{"compound": "α-cristobalite SiO₂", "space_group": "P4₁2₁2", "method": "MACE-MPA-0 (machine-learned potential)", "total-energy difference E − E_Fddd [meV atom⁻¹]": -16.64}
{"compound": "TiGe₂", "space_group": "Cmcm", "method": "SCAN", "remark": "doubtful: it includes the strain energy of another functional's geometry", "total-energy difference E − E_Fddd [meV atom⁻¹]": 7.15}